DFT results

SnCu$_{5}$Sb$_{3}$ (space group Imm2) by r2SCAN+rVV10 -> energy width of the hyperbolic regime 0.00 eV, chroma in the L*a*b* color space 10, L* colour parameter 89, colour coordinate a* -2, color coordinate b* 9, lowest of the three principal plasma energies 5.42 eV
Ga$_{2}$Ti$_{5}$C$_{3}$ (space group R-3m) by DFT (r2SCAN) -> energy width of the hyperbolic regime 0.00 eV, chroma in the L*a*b* color space 3, L* colour parameter 76, colour coordinate a* 3, color coordinate b* 2, lowest of the three principal plasma energies 1.47 eV
SrAuZn (space group Pnma) by r2SCAN+rVV10 -> energy width of the hyperbolic regime 0.00 eV, chroma in the L*a*b* color space 6, L* colour parameter 79, colour coordinate a* 0.00, color coordinate b* -6, lowest of the three principal plasma energies 3.71 eV
Pt$_{2}$Mg$_{2}$LiP$_{2}$ (space group P-4m2) by DFT (r2SCAN) -> energy width of the hyperbolic regime 0.00 eV, chroma in the L*a*b* color space 8, L* colour parameter 66, colour coordinate a* -2, color coordinate b* 7, lowest of the three principal plasma energies 4.43 eV
CoSeBr (space group Pmmn) by r2SCAN+rVV10 -> energy width of the hyperbolic regime 0.00 eV, chroma in the L*a*b* color space 1, L* colour parameter 67, colour coordinate a* 1, color coordinate b* 0.00, lowest of the three principal plasma energies 0.43 eV
LiIr2Zn2 (space group R-3m) by r2SCAN+rVV10 -> energy width of the hyperbolic regime 0.06 eV, chroma in the L*a*b* color space 5, L* colour parameter 81, colour coordinate a* -5, color coordinate b* -3, lowest of the three principal plasma energies 2.52 eV
Th$_{7}$P$_{8}$ (space group Fm-3m) by DFT (r2SCAN) -> energy width of the hyperbolic regime 0.00 eV, chroma in the L*a*b* color space 1, L* colour parameter 61, colour coordinate a* -1, color coordinate b* -1, lowest of the three principal plasma energies 3.63 eV
TiPd5 (space group Cmmm) by DFT (r2SCAN) -> energy width of the hyperbolic regime 0.00 eV, chroma in the L*a*b* color space 1, L* colour parameter 85, colour coordinate a* 0.00, color coordinate b* 1, lowest of the three principal plasma energies 3.74 eV